First-principles data

## AgCu$_2$PS$_4$ [Pmn2$_1$, orthorhombic]
r²SCAN results
largest eigenvalue of κ$_{lat}$ (r2SCAN, phonon BTE, T = 300 K): 1.32 W/m-K

## Mg4TeSe2S [Pmn21], temperature: 300
r²SCAN results
largest eigenvalue of κ$_{lat}$ (r2SCAN, phonon BTE, T = 300 K): 8.63 W/m-K
r2SCAN-BTE orientationally averaged lattice thermal conductivity at 300 K in the isotopically pure limit: 8.16 W/m-K
4ph scattering rate Γ$_{4ph}$ normalised by the total rate for heat-carrying modes at 300 K (BTE with r2SCAN force constants): 9.6 %
κ-weighted median phonon MFP (r2SCAN, BTE, 300 K): 131.3 nm
lattice thermal conductivity along the a axis at 300 K from the Boltzmann transport equation with r2SCAN: 7.85 W/m-K
b-axis lattice thermal conductivity at 300 K from the Boltzmann transport equation with r2SCAN: 6.99 W/m-K

## RhTiSbO$_6$ [P312, trigonal]
r²SCAN results
largest eigenvalue of κ$_{lat}$ (r2SCAN, phonon BTE, T = 300 K): 35.09 W/m-K

## Y$_2$Te$_3$ [Fddd, orthorhombic]
r²SCAN+rVV10 results
largest eigenvalue of κ$_{lat}$ (r2SCAN, phonon BTE, T = 300 K): 3.12 W/m-K

## langasite-type La$_3$Ga$_5$ZrO$_{14}$
r²SCAN results
largest eigenvalue of κ$_{lat}$ (r2SCAN, phonon BTE, T = 300 K): 1.73 W/m-K

## ZnAs$_2$ [I4$_1$22, tetragonal]
r²SCAN+rVV10 results
largest eigenvalue of κ$_{lat}$ (r2SCAN, phonon BTE, T = 300 K): 6.78 W/m-K

## Zn$_2$GeSiN$_4$ [Pmn2$_1$, orthorhombic]
r²SCAN results
largest eigenvalue of κ$_{lat}$ (r2SCAN, phonon BTE, T = 300 K): 63.62 W/m-K

## Rb$_3$AuSn$_4$ [Pmmn, orthorhombic]
r²SCAN+rVV10 results
largest eigenvalue of κ$_{lat}$ (r2SCAN, phonon BTE, T = 300 K): 0.87 W/m-K

## zincblende GaAs [F$\bar{4}$3m, cubic]
r²SCAN results
largest eigenvalue of κ$_{lat}$ (r2SCAN, phonon BTE, T = 300 K): 44.31 W/m-K

## Cd$_2$Sn$_2$AsP$_3$ [C2, monoclinic]
r²SCAN+rVV10 results
largest eigenvalue of κ$_{lat}$ (r2SCAN, phonon BTE, T = 300 K): 12.74 W/m-K

## MgHg2CdTe4 [I-42m]
r²SCAN+rVV10 results
largest eigenvalue of κ$_{lat}$ (r2SCAN, phonon BTE, T = 300 K): 0.74 W/m-K
κ$_L$ enhancement of the isotopically pure crystal over natural abundance at 300 K in r2SCAN with van der Waals interactions: 0.45 %

## CaGaO(BO$_3$) [Ccc2, orthorhombic]
r²SCAN results
largest eigenvalue of κ$_{lat}$ (r2SCAN, phonon BTE, T = 300 K): 4.07 W/m-K

## Sr$_3$Ga$_2$O$_6$ [I4/mmm, tetragonal]
r²SCAN results
largest eigenvalue of κ$_{lat}$ (r2SCAN, phonon BTE, T = 300 K): 6.23 W/m-K

## Ga$_4$SnSb$_2$Te [I$\bar{4}$2m, tetragonal]
r²SCAN+rVV10 results
largest eigenvalue of κ$_{lat}$ (r2SCAN, phonon BTE, T = 300 K): 14.91 W/m-K

## Mg$_4$CdS$_5$ [I$\bar{4}$m2, tetragonal]
r²SCAN results
largest eigenvalue of κ$_{lat}$ (r2SCAN, phonon BTE, T = 300 K): 15.07 W/m-K
relative increase in r²SCAN κ$_{lat}$ at T = 300 K on removing phonon-isotope scattering: 4.0 %

## LiGaO$_2$ [Pna2$_1$, orthorhombic]
r²SCAN results
largest eigenvalue of κ$_{lat}$ (r2SCAN, phonon BTE, T = 300 K): 23.31 W/m-K
relative increase in r²SCAN κ$_{lat}$ at T = 300 K on removing phonon-isotope scattering: 2.04 %

## Sc$_4$SeS$_5$ [C2/m, monoclinic]
r²SCAN+rVV10 results
largest eigenvalue of κ$_{lat}$ (r2SCAN, phonon BTE, T = 300 K): 8.92 W/m-K

## Li$_4$Ge$_3$SiO$_{10}$ [P1, triclinic]
r²SCAN results
largest eigenvalue of κ$_{lat}$ (r2SCAN, phonon BTE, T = 300 K): 11.33 W/m-K

## KNbSi$_2$O$_7$ [P4bm, tetragonal]
r²SCAN results
largest eigenvalue of κ$_{lat}$ (r2SCAN, phonon BTE, T = 300 K): 2.25 W/m-K

## orthorhombic MgSiN2 [Pna21]
r²SCAN results
largest eigenvalue of κ$_{lat}$ (r2SCAN, phonon BTE, T = 300 K): 60.91 W/m-K

## CaSO$_4$ [P6$_2$22, hexagonal]
r²SCAN+rVV10 results
largest eigenvalue of κ$_{lat}$ (r2SCAN, phonon BTE, T = 300 K): 3.88 W/m-K

## BaHCl [P4/nmm]
r²SCAN results
largest eigenvalue of κ$_{lat}$ (r2SCAN, phonon BTE, T = 300 K): 4.12 W/m-K

## ZrW$_2$O$_8$ [C2/c, monoclinic]
r²SCAN results
largest eigenvalue of κ$_{lat}$ (r2SCAN, phonon BTE, T = 300 K): 2.48 W/m-K

## SrCuScTe$_3$ [Pnma, orthorhombic], temperature: 300
r²SCAN results
largest eigenvalue of κ$_{lat}$ (r2SCAN, phonon BTE, T = 300 K): 2.21 W/m-K
r2SCAN-BTE orientationally averaged lattice thermal conductivity at 300 K in the isotopically pure limit: 1.36 W/m-K
4ph scattering rate Γ$_{4ph}$ normalised by the total rate for heat-carrying modes at 300 K (BTE with r2SCAN force constants): 11.8 %
κ-weighted median phonon MFP (r2SCAN, BTE, 300 K): 11.3 nm
lattice thermal conductivity along the a axis at 300 K from the Boltzmann transport equation with r2SCAN: 1.00 W/m-K
b-axis lattice thermal conductivity at 300 K from the Boltzmann transport equation with r2SCAN: 2.21 W/m-K